Calculated properties

magnesia, pair made of N substituting for O and N substituting for O, charge -1, spin 1/2, about D2h symmetry, nucleus: Mg with 5 O at 2.11 to 2.13 Å and 1 N at 2.12 Å, 2.12 Å from the atom with the most spin, mean of 4 alike by DD-PBE0 on HSE06 geometries -> quadrupole coupling eQVzz/h of ²⁵Mg -3.95 MHz, net spin on the atom (in its Voronoi cell) 0.014 electrons